## hafnium gallium antimonide Hf6GaSb2 in No. 189
r²SCAN results
bulk modulus: 128 GPa

## BaPb2Br3I3 in No. 174
PBEsol results
bulk modulus: 36 GPa

## CsRbSr2Sb2 in P4mm
optB88-vdW results
bulk modulus: 17 GPa

## Hf4NiSn in P4/mcc
PBEsol results
bulk modulus: 127 GPa

## BaZnO2 in P3121
HSE06 results
bulk modulus: 92 GPa

## ScPd6Ga2 intermetallic in No. 12
PET-OMat-S (machine-learned potential) results
bulk modulus: 136 GPa

## titanium tantalum niobium carbide TiTa3NbC4 in No. 8
PET-OMat-S (machine-learned potential) results
bulk modulus: 244 GPa

## ScTiNi intermetallic in No. 62
PBEsol results
bulk modulus: 114 GPa